{"formula": "intermetallic BaZnHgGa2", "sg": "Imm2, no. 44", "xc": "HSE", "ΔEf [eV atom⁻¹]": -0.38}
{"formula": "intermetallic Hf7Mo", "sg": "I4/mmm, no. 139", "xc": "LAK", "remark": "doubtful: it includes the strain energy of another functional's geometry", "ΔEf [eV atom⁻¹]": 0.20}